DFT results

La2PSe (P4/mmm), on the lattice of La2AsSe by PBEsol => calculated band gap 0.00 eV